Calculated properties

compound & space group & system & theory & remark & result \\
\hline
β-silicon nitride & No. 176 & N$_{Si}$ center, net spin 0 μB at charge +1 and 1 μB at charge 0 & DD-r2SCAN & - & transition level above valence band (+1/0) 1.51 eV; transition level below conduction band (+1/0) 5.44 eV \\
B$_4$C (boron carbide) & No. 8 & N$_{C}$ center, on the 2a site with 4 B neighbours at a mean 1.56 Å & HSE06 hybrid DFT & this method missed its lab check & highest stable charge 1 e; lowest stable charge -1 e \\
bare amorphous HfO2 & - & surface O atom (bonded to 3 Hf; 2.7 Å below the surface's top heavy atom; one of 11 alike) & r2SCAN+rVV10 & one small patch, and a learned potential made the glass & shortest bond length O-Hf 2.07 Å; longest bond length O-Hf 2.13 Å \\
amorphous SiOₓ with x = 1.75 (modelled as Si40O70) & - & one Ar atom, at one cell's bottleneck, in a ring of 7 Si and 6 O atoms, centred 2.17 Å from the nearest atom of the undisturbed glass, closest contact Ar to O 2.62 Å & r2SCAN+rVV10 & not checked against measurements; the glass is a bond-switching model & barrier to permeation (highest point of the easiest path through the glass, relative to the free gas) 1.40 eV; barrier to diffusion (highest point of the easiest path through the glass, relative to the lowest site) 1.70 eV; zero-point correction to the barrier to permeation 0.03 eV \\